Computed values

Crystal  Space group  Functional  Result
K3WBr2Cl6  C2/m  r²SCAN+U+rVV10  avg. Bader vol. (K) 22.5 Å3; avg. Bader vol. (W) 11.6 Å3; avg. Bader vol. (Br) 49.8 Å3; avg. Bader vol. (Cl) 30.3 Å3
Rb2TiI4Br2  C2/m  r²SCAN+rVV10  avg. Bader vol. (Rb) 29.4 Å3; avg. Bader vol. (Ti) 10.0 Å3; avg. Bader vol. (I) 46.6 Å3; avg. Bader vol. (Br) 36.6 Å3
MgZrZn10  Pmmm  DFT-r2SCAN  avg. Bader vol. (Mg) 7.5 Å3; avg. Bader vol. (Zr) 16.8 Å3; avg. Bader vol. (Zn) 16.3 Å3
Ag3BeF5  I4/mcm  DFT-r2SCAN  avg. Bader vol. (Ag) 17.1 Å3; avg. Bader vol. (Be) 1.3 Å3; avg. Bader vol. (F) 11.9 Å3
Sc4RhGa2Al  R-3m  DFT-r2SCAN  avg. Bader vol. (Sc) 11.6 Å3; avg. Bader vol. (Rh) 27.1 Å3; avg. Bader vol. (Ga) 24.1 Å3; avg. Bader vol. (Al) 24.8 Å3
Am6TeO12  R-3  DFT-r2SCAN  avg. Bader vol. (Am) 17.9 Å3; avg. Bader vol. (Te) 9.1 Å3; avg. Bader vol. (O) 13.8 Å3
C14H11N3S2  P-1  r²SCAN+rVV10  avg. Bader vol. (C) 9.8 Å3; avg. Bader vol. (H) 6.2 Å3; avg. Bader vol. (N) 13.9 Å3; avg. Bader vol. (S) 26.9 Å3
ZnIn3Sn  P21/c  DFT-r2SCAN  avg. Bader vol. (Zn) 18.3 Å3; avg. Bader vol. (In) 25.6 Å3; avg. Bader vol. (Sn) 29.2 Å3
AgZn(SeO4)2  C2/m  DFT-r2SCAN  avg. Bader vol. (Ag) 15.6 Å3; avg. Bader vol. (Zn) 8.6 Å3; avg. Bader vol. (Se) 8.5 Å3; avg. Bader vol. (O) 14.7 Å3
BaCuAl2  R3m  DFT-r2SCAN  avg. Bader vol. (Ba) 31.8 Å3; avg. Bader vol. (Cu) 26.3 Å3; avg. Bader vol. (Al) 20.8 Å3
Cs2Sn3Se7  C2/c  r²SCAN+rVV10  avg. Bader vol. (Cs) 39.8 Å3; avg. Bader vol. (Sn) 18.9 Å3; avg. Bader vol. (Se) 39.0 Å3
Zr2PtSi  Amm2  DFT-r2SCAN  avg. Bader vol. (Zr) 14.6 Å3; avg. Bader vol. (Pt) 25.6 Å3; avg. Bader vol. (Si) 20.6 Å3
KCeCl5  C2/c  r²SCAN+rVV10  avg. Bader vol. (K) 22.6 Å3; avg. Bader vol. (Ce) 17.8 Å3; avg. Bader vol. (Cl) 34.3 Å3
ScCo6Si6  P6/mmm  DFT-r2SCAN  avg. Bader vol. (Sc) 9.7 Å3; avg. Bader vol. (Co) 11.3 Å3; avg. Bader vol. (Si) 12.4 Å3
Rb3OBr  Pnma  r²SCAN+rVV10  avg. Bader vol. (Rb) 29.4 Å3; avg. Bader vol. (O) 21.9 Å3; avg. Bader vol. (Br) 44.1 Å3
Si3CCl8  P-1  r²SCAN+rVV10  avg. Bader vol. (Si) 4.5 Å3; avg. Bader vol. (C) 18.8 Å3; avg. Bader vol. (Cl) 31.2 Å3